Computed values

| Formula | Symmetry | Case | Method | Result | measured |
|---|---|---|---|---|---|
| ordered In0.5Al0.5Se | C2/c | - | r2SCAN+rVV10 | net magnetization 0.00 Bohr magnetons per atom | - |
| aluminum chromate (Al2Cr3O12) | R-3 | - | r²SCAN | ΔHf -2.20 eV per atom | - |
| lithium metagermanate (Li2GeO3) | C2/c | - | r²SCAN | crystallographic density Dx 4.45 g/cm3; energy above the lowest-energy combination of other phases -42 meV per atom; energy of cohesion 4.73 eV per atom | Li2GeO3 (Cmc21): density = 3.53 g/cm³ (294 K) |
| In2Zr6C(110) slab | Fm-3m | - | r²SCAN | surface energy per unit area 1.60 J m⁻² | - |
| Zn7Mg3Li10N10(100) slab | P-4m2 | - | r²SCAN | ionization energy 3.64 eV | - |
| NiCa2Si3(113) slab | Fddd | no spin | r²SCAN | surface energy per unit area 1.16 J m⁻² | - |
| RbCdBr3 | Pnma | - | r²SCAN | crystallographic density Dx 4.48 g/cm3; energy above the lowest-energy combination of other phases 24 meV per atom; energy of cohesion 2.60 eV per atom | density = 4.68 g/cm³ (NH4CdCl3 type) |
| AlNi5Co2 | P4/mmm | - | r²SCAN | crystallographic density Dx 8.41 g/cm3; energy above the lowest-energy combination of other phases 25 meV per atom; energy of cohesion 4.74 eV per atom; DOS(EF) 0.71 per eV per atom | - |
| (NH4)2Cd(NH3)2(C2O4)Cl2 | P-1 | - | r²SCAN | ion-clamped dielectric constant (r²SCAN) 2.65 | - |
| Ir7As5Te2Se9 | P1 | - | r2SCAN+rVV10 | volume 19.0 Å³ per atom | - |
| AcY10LaN12 | P4mm | - | r²SCAN | crystallographic density Dx 6.31 g/cm3; energy above the lowest-energy combination of other phases 39 meV per atom; energy of cohesion 6.25 eV per atom | - |
| Mn2Lu2B7C | Pmc21 | - | r²SCAN | bulk modulus B 214 GPa | - |
| LaCu3Al4O12 | Im-3 | - | r²SCAN | bulk modulus B 227 GPa | - |
| Zr2O3Te | Pcca | - | r2SCAN+rVV10 | ΔHf -3.08 eV per atom | - |
| Sc4SiN3 | P63/mmc | - | r2SCAN+rVV10 | calculated band-gap energy 0.00 eV | - |
| CeNiCu | Pnma | - | GGA-PBEsol | crystallographic density Dx 8.82 g/cm3; DOS(EF) 1.52 per eV per atom | - |